DFT results

r²SCAN gives the CoGeLiMn (111) surface [F-43m, cubic] a surface energy per unit area of 1.22 J/m².

r²SCAN gives the BiNbO6Re (110) surface [Pna2_1, orthorhombic] a surface energy per unit area of 0.88 J/m².

r²SCAN predicts that the As2K2Ni (110) surface [Cmcm, orthorhombic] (no spin) has a surface energy per unit area of 0.29 J/m².

r2SCAN+U gives the (0001) surface of Mn3PdF8 [R-3] a surface energy per unit area of 0.56 J/m².

r²SCAN gives the Cu3Te5Ti2Tl (041) surface [Cmcm, orthorhombic] (remark: perhaps lowered by a distortion) a surface energy per unit area of 0.15 J/m².

r²SCAN predicts that the AsGe14In (111) surface [F-43m, cubic] has a surface energy per unit area of 0.94 J/m².

r²SCAN predicts that the Nb2Tc (211) surface [I4/mmm, tetragonal] has a surface energy per unit area of 3.07 J/m².

r²SCAN gives the B2S (20-21) surface [P-3m1, trigonal] a surface energy per unit area of 0.25 J/m².

r2SCAN+rVV10 gives the O2Si (100) surface [Cmc2_1, orthorhombic] a surface energy per unit area of 1.73 J/m². When O2Si (phase not stated) is measured, the mean surface energy is 0.287 J/m² (surface free energy in vacuo).

r²SCAN predicts that the B3Nb2S (0001) surface [P-3m1, trigonal] has a surface energy per unit area of 0.04 J/m².

GGA-PBEsol predicts that the (0001) surface of Hf2Ti5 [R-3m] has a surface energy per unit area of 1.98 J/m².

r²SCAN predicts that the Co2SiTi (021) surface [Pnma, orthorhombic] has a surface energy per unit area of 2.13 J/m².

r²SCAN predicts that the (100) surface of La5As4H [I4/m] has a surface energy per unit area of 0.81 J/m².

r²SCAN gives the Mn8Nb3Zr (103) surface [P-4m2, tetragonal] a surface energy per unit area of 2.18 J/m².

r²SCAN gives the BaO6SrTi2 (201) surface [P4/mmm, tetragonal] a surface energy per unit area of 1.19 J/m².

r²SCAN predicts that the F2O2Te (001) surface [I4_1md, tetragonal] (remark: may be polar) has a surface energy per unit area of 0.77 J/m².